Mo(NH)(CO)<sub>2</sub> bound to the (001) face of β-Mo<sub>2</sub>N terminated by both molybdenum and nitrogen; RPBE//rev-vdW-DF2 (remark: the same calculation in rev-vdW-DF2 missed its lab check); ΔE<sub>f</sub> (vs. Mo(s), CH<sub>4</sub>(g), H<sub>2</sub>O(g), NH<sub>3</sub>(g), H<sub>2</sub>(g)) 3.79 eV